Simulation summary

orthorhombic HKSn (space group Ama2, no. 40), -3% (001) biaxial strain; PET-OMAD-S (machine-learned potential) (remark: without LO-TO splitting); ω_max(Γ): 1464 cm-1
HfFeGa5 (space group P4/mmm); PET-OMat-S (machine-learned potential) (remark: without LO-TO splitting); ω_max(Γ): 290 cm-1
orthorhombic Ag2MgSe4Si (space group Pmn21, no. 31); r2SCAN meta-GGA; calculated Eg: 1.40 eV
La6Ge2Se3S (space group C2); DFT (PBEsol); longitudinal wave velocity of the polycrystalline aggregate: 4.448 km/s; polycrystalline shear wave velocity: 2.513 km/s; θD from the mean sound velocity: 275.1 K
CsNa2YCl6 (space group R3); r2SCAN meta-GGA; static dielectric constant ε0: 6.1
rhombohedral La2SnTe (space group R-3m, no. 166); PET-OMat-S (machine-learned potential); formation energy: -1.20 eV atom⁻¹
tetragonal CGa2Hf6 (space group P4/mmm, no. 123), constrained to the Ti6Ga2C lattice; MACE-MPA-0 (machine-learned potential) (remark: without LO-TO splitting); ω_max(Γ): 713 cm-1
orthorhombic AlAsGaSb (space group Pmm2, no. 25), 3 GPa; DFT-LDA; calculated Eg: 0.23 eV